{"compound": "AgMg2InS4", "space_group": "I-42m", "system": "Ce at the Ag position", "method": "r2SCAN with HSE06 band edges", "remark": "further charges may be stable", "N_unpaired (q = +2)": 1, "N_unpaired (q = +1)": 2}
{"compound": "Sr2AlNbO6", "space_group": "Fm-3m", "system": "Sr vacancy", "method": "r2SCAN with HSE06 band edges", "remark": "further charges may be stable", "N_unpaired (q = +2)": 0.00, "N_unpaired (q = -1)": 1, "N_unpaired (q = -2)": 0.00}
{"compound": "Cs3LiTi7O16", "space_group": "P1", "system": "Cs vacancy, Wyckoff site 1a, x = 0, y = 0, z = 0", "method": "r2SCAN with HSE06 band edges", "remark": "further charges may be stable", "N_unpaired (q = +2)": 1, "N_unpaired (q = -1)": 0.00}
{"compound": "Sn2TeS3", "space_group": "C2/m", "system": "Al on Sn's site, site 4i at 0.25 0 0.5", "method": "r2SCAN+rVV10 with HSE06 band edges", "N_unpaired (q = 0)": 1, "N_unpaired (q = -1)": 0.00}
{"compound": "Zn2Ge2AsP3", "space_group": "C2", "system": "Ge on Zn's site", "method": "r2SCAN with HSE06 band edges", "N_unpaired (q = +2)": 0.00, "N_unpaired (q = +1)": 1, "N_unpaired (q = 0)": 0.00, "N_unpaired (q = -2)": 0.00}
{"compound": "BeGeP2", "space_group": "I-42d", "system": "native P interstitial", "method": "r2SCAN with HSE06 band edges", "N_unpaired (q = +1)": 0.00, "N_unpaired (q = 0)": 1, "N_unpaired (q = -1)": 0.00}
{"compound": "M-YTaO4", "space_group": "C2/c", "system": "F on O's site, site 8f at 0.16 0.29 0.66", "method": "r2SCAN with HSE06 band edges", "N_unpaired (q = +1)": 0.00, "N_unpaired (q = 0)": 1, "N_unpaired (q = -1)": 0.00}
{"compound": "AgCuHgSiSe4", "space_group": "I-4", "system": "Hg vacancy", "method": "r2SCAN with HSE06 band edges", "remark": "further charges may be stable", "N_unpaired (q = -1)": 1, "N_unpaired (q = -2)": 0.00}